| formula | space group | system | theory | remark | result |
|---|---|---|---|---|---|
| tetragonal AlGa6N7 | I-4m2 | nitrogen-site carbon (C_N) (site 2 of 4), 7.14% C doping | r²SCAN+rVV10 | doubtful: the moment doesn't fit the electron count, so bands are partly filled on this k-mesh | total spin magnetic moment of the cell 0.801 μB; maximum local spin moment 0.307 μB |
| trigonal Ru2CaO6 | P-31m | neutral oxygen vacancy (V_O), simulation box of 27 atoms | HSE06 | - | total spin magnetic moment of the cell 6 μB; maximum local spin moment 1.764 μB |
| monoclinic V2CaO6 | C2/m | vanadium-site chromium (Cr_V), 8.33% Cr doping | r²SCAN | - | total spin magnetic moment of the cell 1 μB; maximum local spin moment 0.823 μB |
| stannite ZnCu2GeS4 | I-42m | germanium-site tungsten (W_Ge), site fraction 1/4 | PBEsol | doubtful: the moment doesn't fit the electron count, so bands are partly filled on this k-mesh | total spin magnetic moment of the cell 0.797 μB; maximum local spin moment 0.413 μB |
| monoclinic MoCaBa2O6 | C2/m | neutral oxygen vacancy (V_O) (5-fold site), simulation box of 30 atoms | PBEsol | doubtful: the moment doesn't fit the electron count, so bands are partly filled on this k-mesh | total spin magnetic moment of the cell 1.673 μB; maximum local spin moment 0.361 μB |
| rhombohedral Zn2RbBO3Cl2 | R32 | boron-site mercury (Hg_B), site fraction 1/4 | r²SCAN+D3(BJ) | - | total spin magnetic moment of the cell 1 μB; maximum local spin moment 0.468 μB |
| monoclinic ZrI4 | C2/c | neutral iodine vacancy (V_I) (site 3 of 4), simulation box of 40 atoms | EV93 | - | total spin magnetic moment of the cell 1.002 μB; maximum local spin moment 0.348 μB |
| ferroelectric RbH2PO4 | Fdd2 | neutral hydrogen vacancy (V_H), simulation box of 32 atoms | r²SCAN | - | total spin magnetic moment of the cell 1 μB; maximum local spin moment 0.478 μB |
| orthorhombic ZrSrO3 | Pnma | strontium-site bismuth (Bi_Sr), site fraction 1/8 | r²SCAN+D3(BJ)-ATM | - | total spin magnetic moment of the cell 1 μB |
| β-V2Mg2O7 | - | oxygen-site arsenic (As_O) (site 2 of 7), 3.57% As doping | PBEsol+U | - | total spin magnetic moment of the cell 2.999 μB; maximum local spin moment 1.065 μB |
| ScZn2BiO6 | R3 | neutral Sc vacancy, 40-atom cell | vdW-DF-C09 | - | total spin magnetic moment of the cell 3 μB; maximum local spin moment 0.256 μB |
| trigonal Ru2SrO6 | P-31m | oxygen-site silicon (Si_O), 5.56% Si doping | PBEsol+SOC | doubtful: a missing or small moment may come from starting with too little spin, or none | total spin magnetic moment of the cell 0.027 μB; maximum local spin moment 0.065 μB; largest single-atom μ_orb (magnitude) 0.003 μB |
| wolframite-type WNiO4 | - | oxygen-site carbon (C_O) (next to 2 Ni and 1 W), site fraction 1/16 | PBEsol | not the ground state | total spin magnetic moment of the cell 6 μB; maximum local spin moment 1.477 μB |
| monoclinic Ga4InNAs4 | Cm | neutral gallium vacancy (V_Ga) (site 3 of 4), simulation box of 30 atoms | AM05 | doubtful: the moment doesn't fit the electron count, so bands are partly filled on this k-mesh | total spin magnetic moment of the cell 0.556 μB; maximum local spin moment 0.057 μB |
| NaLa2FeO6 | R-3 | Co substituting for Fe, 1 in 4 | PBEsol | - | total spin magnetic moment of the cell 11 μB; maximum local spin moment 2.248 μB |
| rhombohedral AgScNa2Cl6 | R3 | neutral chlorine vacancy (V_Cl) (site 1 of 2), simulation box of 30 atoms | DD-RSH-CAM | - | total spin magnetic moment of the cell 1 μB |
| rhombohedral In2YKCl6 | R3 | yttrium-site zirconium (Zr_Y), site fraction 1/4 | MS1 | - | total spin magnetic moment of the cell 0.998 μB; maximum local spin moment 0.706 μB |
| monoclinic Al7InP3As5 | Cm | neutral arsenic vacancy (V_As) (site 3 of 5), simulation box of 48 atoms | LDA | - | total spin magnetic moment of the cell 0.978 μB; maximum local spin moment 0.194 μB |
| BiSb3Se4Te2 | - | tellurium-site phosphorus (P_Te) (next to 1 Bi and 5 Sb) in a sheet, site fraction 1/4 | PBEsol+D3(BJ) | doubtful | total spin magnetic moment of the cell 0.320 μB; maximum local spin moment 0.034 μB |
| N2H3I3 | P21/m | Ge substituting for N (4-fold site), 1 in 8 | LDA | doubtful | total spin magnetic moment of the cell 0.259 μB; maximum local spin moment 0.020 μB |
| palmierite-type Nb2Ba3O8 | - | niobium-site scandium (Sc_Nb), site fraction 1/4 | BEEF-vdW | - | total spin magnetic moment of the cell 2 μB; maximum local spin moment 0.424 μB |
| orthorhombic AlIn7P8 | Fmm2 | neutral phosphorus-on-indium antisite defect (P_In) (site 1 of 3), simulation box of 32 atoms | PBEsol | doubtful | total spin magnetic moment of the cell 0.164 μB; maximum local spin moment 0.023 μB |
| orthorhombic K2Te3 | Pnma | tellurium-site bismuth (Bi_Te) (6-fold site), site fraction 1/24 | PBEsol | doubtful: it relaxed to a cell whose proportions differ from the given one's by over 8% | total spin magnetic moment of the cell 1 μB; maximum local spin moment 0.290 μB |
| monoclinic PaCs2F7 | C2/c | neutral lithium interstitial (Li_i), simulation box of 40 atoms | r²SCAN | - | total spin magnetic moment of the cell 1 μB; maximum local spin moment 0.441 μB |